Computed values

Task: estimate the r2SCAN+U result for orthorhombic Nd₂Cr₃O₁₂ in Pba2.
Answer: E_form -2.4 eV per atom

Task: estimate the G0W0 from r2SCAN (with r2SCAN's spin-orbit coupling added) result for tetragonal K₂CaBi₂ in P4/mbm.
Answer: calculated G0W0+SOC direct band gap 0.42 eV and calculated Eg,dir − Eg (G0W0+SOC) 0.02 eV

Q: What does r²SCAN give for the (101) face of tetragonal LiIn₂AsS₂ in I-4m2?
A: The γ_surf is 0.6 J/m^2.

Q: What does Boltzmann equation in PET-MAD, on a structure that the potential relaxed and DFT didn't give for hexagonal CuCoO₂ in P6₃/mmc (temperature: 300)?
A: The fractional contribution of the wave-like channel to κph at T = 300 K from the BTE using a machine-learning potential (MLP) is 0.00 %, the 4ph share of the total scattering rate of heat-carrying phonons at 300 K (phonon BTE with an ML potential) is 7.0 %, the MFP below which phonons contribute 50% of κ_lat at 300 K (ML potential, BTE) is 138.5 nm, the a-axis lattice thermal conductivity at 300 K (BTE, machine-learned potential) is 102.72 W/(m·K), the lattice thermal conductivity along the b axis at 300 K from the Boltzmann transport equation with a machine-learning potential is 102.72 W/(m·K) and the lattice thermal conductivity κL in the c direction at 300 K from the phonon BTE with a machine learning interatomic potential is 89.99 W/(m·K).